amorphous HfO2 with 6.7×10¹⁴ OH/cm², HfCl4 adsorbed on a full inhibitor layer of hexafluoroacetylacetone (enol) (bound by Hhfac + OH* → C5HO2F6* + H2O; 2.5 per nm²), less one molecule per cell,, 1.19 nm² supercell / r2SCAN+rVV10 (remark: one patch of a glass that a learned potential made; the reference layer relaxed to a lower form) / d(Cl_ads–H_surf), shortest 2.03 Å / d(Hf_ads–O_surf), shortest 2.10 Å / z(Hf, precursor) − z(top heavy atom, undisturbed layer) -4.5 Å / Bader charge of the adsorbate -0.14 e